Calculated properties

PBE+D3(BJ) run on hexagonal TaNbW2S4Se4 in P-6m2, biaxial ε∥ = +0.8%, (0001) plane finished: lowest optical phonon at the zone centre (negative if imaginary) = 14.91 cm⁻¹
LDA (VWN) run on SnHfSe4 in Cmmm finished: density of states within about 0.2 eV of the Fermi level = 0.201 states/eV per atom